Simulation summary

Task: estimate the HSE06 hybrid DFT result for K₂Ce₂CrSe₆ [C2/m].
Answer: computed band-gap energy 1.67 eV

Q: What does r2SCAN meta-GGA give for the 197Au Mössbauer spectrum of MgPd₃Au [C2/c]?
A: The Au quadrupole splitting is -1.00 mm/s, the electric field gradient (EFG) V_zz at gold nuclei is -8.99 ×10²¹ V/m² and the asymmetry parameter of the electric field gradient at Au is 0.56.

Q: What does r²SCAN + spin-orbit coupling give for Hf₆Zr₂Fe [P6̄2m]?
A: The orbital moment of Fe for a-axis magnetisation is 0.038 μB.

Task: estimate the r²SCAN with HSE06 band edges result for Gd on Th's site in ThNF [R-3m] (in the growth that favours it most).
Answer: formation energy (charge 0, Fermi level at VBM) 1.83 eV and formation energy (charge -1, Fermi level at VBM) 1.88 eV

Q: What does r²SCAN+rVV10 give for Cu₂HgSnTe₃Se [Cm]?
A: The RMS atomic displacement (Sn, a axis, 298 K) is 0.115 Å, the rms displacement of Sn along the b axis at 298 K is 0.115 Å, the root mean square atomic displacement (Sn, ∥ c, 298 K) is 0.109 Å, the RMS atomic displacement (Te, a axis, 298 K) is 0.118 Å, the rms displacement of Te along the b axis at 298 K is 0.116 Å and the root mean square atomic displacement (Te, ∥ c, 298 K) is 0.117 Å.

Q: What does r²SCAN + spin-orbit coupling give for VFe₄Rh [Cmmm]?
A: The magneto-crystalline anisotropy energy density K_MCA is 0.096 MJ/m³, the magnetic anisotropy ΔE is 0.0090 meV per magnetic atom, the μ₀H_K is 0.16 T, the dimensionless magnetic hardness (κ) is 0.24 and the theoretical limit of the magnetic energy product (BH)_max is 170 kJ/m³.

Q: What does r2SCAN meta-GGA give for Na₂HgPdF₈ [P2/m]?
A: The electric field gradient (EFG) V_zz at mercury nuclei is -43.3 ×10²¹ V/m² and the asymmetry parameter of the electric field gradient at Hg is 0.71.

Q: What does r2SCAN meta-GGA give for Ca₂BiHfO₆ [R3]?
A: The Ca RMS displacement per axis at 298 K is 0.081 Å, the Bi RMS displacement per axis at 298 K is 0.065 Å, the Hf RMS displacement per axis at 298 K is 0.062 Å and the O RMS displacement per axis at 298 K is 0.088 Å.